DFT results

With a collision-limit estimate on r2SCAN-D4//PBE0-D3(BJ), we obtain for the gas-phase reaction MoF3(OH)2 → MoF3(OH) + OH (remark: not checked against measurements) a log₁₀ of the upper-bound high-pressure-limit rate coefficient in s⁻¹ at 200 °C of -20.7, a log₁₀ of the upper-bound high-pressure-limit rate coefficient in s⁻¹ at 300 °C of -13.8 and a log₁₀ of the upper-bound high-pressure-limit rate coefficient in s⁻¹ at 400 °C of -9.0. With r2SCAN+rVV10, we obtain for trihydrido(trimethylamine)aluminium adsorbed on a full inhibitor layer of aniline (bound by aniline → C6H6N* + ½ H2; 1.9 per nm²), less one molecule per cell, on bare Ru(0001) (1.57 nm² cell) a shortest Al–Ru distance between the molecule and the surface (Al in the molecule, Ru in the surface) of 2.41 Å, a precursor Al height above the top non-hydrogen atom of the undisturbed layer of -0.4 Å and a q_Bader of the adsorbed molecule of 0.81 e. Calculations on a regular As-As bond near the interface of Al2O3 on As-terminated In0.5Ga0.5As(001) (1.2 Å into the In0.5Ga0.5As from interface 1, the upper As-terminated (001) face of In0.5Ga0.5As against Al2O3, total charge 0, reaction: among the atoms of As-As + H2, a step that breaks As-As and H-H and forms As-H and As-H) with r2SCAN + transition-state theory with a kT/h prefactor (remark: one path at one site in one model; a more direct path may be much lower; not checked against measurements) yield a log10 of the ZPE-corrected forward rate constant in s⁻¹ at 125 °C of 0.9, a log10 of the ZPE-corrected forward rate constant in s⁻¹ at 400 °C of 6.1, a zero-point-corrected log10 of the reverse reaction rate in s⁻¹ at 125 °C of 5.7 and a zero-point-corrected log10 of the reverse reaction rate in s⁻¹ at 400 °C of 8.9. With LAK on r2SCAN geometries, we obtain for an O atom (neighbours Ga at 1.86 Å (which has 4 O), Zn at 1.98 Å (4 O), In at 2.19 Å (6 O), In at 2.21 Å (5 O); 3.99 Å from the defect) at an O vacancy (charge 0; the missing O was bonded to 3 In and 1 Zn; nearest metals In at 1.7 Å, In at 1.9 Å, Zn at 2.2 Å, In at 2.7 Å and In at 3.5 Å) in amorphous 5:1:3 indium-gallium-zinc oxide (remark: such values missed their lab check; a learned potential made the glass) a ¹⁷O quadrupolar coupling constant C_Q of -3.03 MHz and an asymmetry parameter η of the electric field gradient tensor of 0.33. With harmonic transition-state theory on optB88-vdW//rev-vdW-DF2, we obtain for the reaction AlCpI2* → AlI2* + (Cp)* on Al-terminated θ-CuAl2(001) (remark: the same calculation in rev-vdW-DF2 missed its lab check on barriers) a log10 of the backward rate constant in site⁻¹ s⁻¹ at 300 °C and unit coverages of 7.0 and a log10 of the probability of reaction per surface impingement from the gas at 300 °C of 0.0. Calculations on Si on Ga's site near the interface of Si3N4 on the polar faces of GaN (5.9 Å into the GaN from interface 1, the Ga face, (0001), of GaN against Si3N4, at a site bonded to 4 N, Fermi level at the VBM of GaN, against Si and α-Ga) with r2SCAN (remark: one site in one model; not checked against measurements) yield a formation energy of the +1 charge state of -2.75 eV. With r2SCAN on r2SCAN+rVV10 geometries, we obtain for an O atom (bonded to W, and to Si of the surface) of intact adsorbed WOCl4 on bare NiSi(010), in the setting Pnma, whose b is the shortest axis (coverage 0.89 per nm²) (remark: the thin slab distorts; the surface is metastable, as it has a lower form; at best metastable, as a reacted form is lower) an O Bader charge (ground state) of -1.27 e, a Q_Bader of O (final state, incl. core-hole charge) of -0.84 e and an increase in the adsorbate's Bader electron population with the core hole (an overestimate of the charge transfer) of 0.75. Calculations on a substitutional H on an O site in amorphous indium zinc oxide (In/Zn = 5/1) (over 12 sampled electron-trap-capable sites, EC − EF = 0 eV) with r2SCAN (remark: a learned potential made the glass; not checked against measurements) yield a share of sites most stable in charge state +1 of 100 %. With CCSD(T)//ωB97X-D3(BJ), we obtain for dissociative electron attachment to gas-phase ClO₂F yielding ClO₂⁻ + F (remark: not checked against measurements) a thermochemical reaction threshold ΔE(0 K) of -0.03 eV. With r2SCAN+rVV10, we obtain for tricarbonyl(2,3-dimethylbutadiene)ruthenium adsorbed on a full inhibitor layer of butylphosphonic acid (bound by BuPO3H2 → PC4H10O3* + ½ H2; 5.6 per nm²) on bare TiN(100) (1.78 nm² cell) (remark: not checked against measurements) an adsorption energy of the intact molecule, negative when bound of -0.44 eV. Calculations on interstitial N at the coincidence interface of C54 TiSi2(001) with Ta-terminated WC-type TaN(0001) (one solute atom per 1.38 nm², matched at 7:19 surface cells, rotated by 4.2°, TaN strained by -1.2% and -1.8%, with a the shortest axis and c the longest) with r2SCAN (remark: not checked against measurements; an idealized interface, with no sites tried inside the TaN; the host has moments that may be an artifact; the conductor would break within itself first) yield a free-surface segregation energy from an interstitial site in bulk TiSi₂ (negative if bound), solute on the TaN fracture surface of -3.33 eV. With HSE06 on r2SCAN geometries, we obtain for a Zn atom (bonded to 4 O; 3.62 Å from the defect) at interstitial H (charge -1; as H on metal; nearest metals Ga at 1.6 Å, Zn at 2.1 Å, In at 2.7 Å, Zn at 3.2 Å and Ga at 3.3 Å) in amorphous In-Ga-Zn oxide (In:Ga:Zn = 1:3:6) (remark: such values missed their lab check; a learned potential made the glass; usually not the lowest form at this charge; includes a lasting rearrangement of the glass) a C_Q(⁶⁷Zn) of 33.4 MHz. Calculations on an ordered monolayer of the carboxylic acid C13H10O2 (R-COOH → RCOO* + H*, R = biphenyl-4-yl, H* on a surface anion) on clean TiO₂ anatase (101) (grafting density 5.17 molecules/nm², 2 per simulation cell) with optB88-vdW on rev-vdW-DF2 geometries (remark: not checked against measurements; protons moved, so the layer isn't quite the equation's product) yield a reaction energy per molecule relative to the uncoated surface and gas-phase molecules (negative = favorable) of -1.84 eV. With ωB97M-V//ωB97X-D3(BJ), we obtain for the reactant complex of the gas-phase ligand exchange Al(CH3CH(CH3)O)(CH3)2 + SiH3N(CH3)2 → Al(N(CH3)2)(CH3)2 + SiH3OCH(CH3)2 (singlet state) (remark: not checked against measurements) a H(298 K) − ΣH(free reactants, 298 K) of -109.2 kJ/mol. Calculations on gaseous MoCp2(OH)2 (name: bis(cyclopentadienyl)dihydroxomolybdenum) with PBE0-D3(BJ)//ωB97X-D3(BJ) (remark: not checked against measurements) yield a vertical ionization energy of 6.39 eV and an ionization energy (adiabatic) of 6.05 eV. Calculations on perovskite SrHfO3 with 1 Si for Hf in 8 formula units (stress-free, space group R-3) with HSE06 on r2SCAN+rVV10 geometries (remark: not checked against measurements) yield a calculated band gap Eg of 5.66 eV.